Ir3 La1 Ni2 (#8) | DFT-r2SCAN | spin polarisation of the current, negative for the minority spin: 1 % | lowest plasma frequency of any direction: 2.68 eV | highest plasma frequency of any direction: 3.47 eV | resistivity times mean free path: 14.4 10⁻¹⁶ Ω m² | resistivity times mean free path, along the best axis: 11.0 10⁻¹⁶ Ω m² | resistivity times mean free path, along the worst axis: 18.7 10⁻¹⁶ Ω m²
Ni6PdSi (P4/mmm), (112) surface | DFT-r2SCAN | surface energy: 1.87 J/m²
Mn1 S6 Ta3 (#182) | DFT-r2SCAN | shear modulus: 55 GPa | Young's modulus: 135 GPa
Ac1 As1 S1 (#62), (001) surface plane | DFT-r2SCAN | surface energy: 0.56 J/m²
F24 K4 Ru1 Sb3 (#47) | PBE0 | volume: 17.4 Å³ per atom
Pd2CuHg2 (I4/mmm), (001) surface, sites: 1 | RPA, on RPBE's structures (remark: relaxed again to a volume 9% larger than its try's) | adsorption energy of O in the RPA: 2.17 eV | adsorption energy of OOH in the RPA: 3.75 eV | adsorption energy of O less that of OOH in the RPA: -1.58 eV
Au13 Cu2 Ni1 (#139) | DFT-r2SCAN | formation energy: 0.02 eV per atom
Ir2 Pt1 Zr1 (#123), (221) surface plane | DFT-r2SCAN | work function: 4.49 eV
Fe7Pd6 (Pbam), interstitial H | DFT-r2SCAN (remark: in a cell of 26 atoms) | binding energy of one added H atom: -0.12 eV | volume that one added H atom takes up: 3.5 Å³
Ge2 Sr5 Te2 (#64) | r²SCAN+rVV10 | volume: 32.6 Å³ per atom
CsIr4Ga4 (P4/mmm) | DFT-PBEsol | formation energy: -0.16 eV per atom
Al7 Ba2 Bi1 Zr2 (#164) | DFT-r2SCAN | formation energy: -0.51 eV per atom
tin(IV) selenate (#147), (0001) surface plane | r²SCAN+rVV10 | semilocal ionisation energy: 9.59 eV | semilocal electron affinity: 6.77 eV
Nb1 P1 Si1 (#12), (10-1) surface plane | the study of adsorption in BEEF-vdW (on RPBE's structures) | spread of the adsorption energy of H over BEEF-vdW's ensemble: 0.06 eV
K3Cu3P2 (R-3m), interstitial H | the study of a defect (r²SCAN+rVV10, against HSE06's band edges) | defect's formation energy in mid-gap, under the growth that favours it: 1.34 eV | formation energy of interstitial H⁺ at the valence-band top: 0.30 eV
YAlN2 (Pnma), neutral N vacancy, N-rich | DFT-r2SCAN | formation energy: 3.61 eV
Mg9 N18 Sc1 Zr8 (#12), slab: large | DFT-r2SCAN | adsorption energy of F by r2SCAN: -0.16 eV
In12 Mg2 P1 Sn10 Te23 (#44) | DFT-r2SCAN | density: 6.34 g/cm³ | energy above competing phases: 83 meV/atom | cohesive energy: 2.86 eV/atom | states at Fermi level: 0.33 per eV per atom
As4 C12 F31 I1 N12 (#1) | HSE06+D3 | volume: 14.4 Å³ per atom
N-niobium(V) oxide | rev-vdW-DF2 | magnetic moment: 0.00 μB per atom
Ag14 Cd10 Cs3 (#147) | r²SCAN+rVV10 | mean surface energy of the equilibrium shape: 0.27 J/m² | share of the equilibrium shape on its main form of face: 71 % | flatness of the equilibrium shape: 4.26 | elongation of the equilibrium shape: 1 | formation energy of a 5 nm particle: 0.056 eV per atom
Ge2 O6 Ti1 (#5), (001) surface plane | DFT-r2SCAN | surface energy: 0.64 J/m²
O9 Sc2 Y4 (#12) | DFT-HSE06 | theoretical least direct gap: 5.53 eV
Al7 Mn3 Sn1 Te16 Tl1 (#1) | DFT-HSE06 | theoretical band gap: 0.28 eV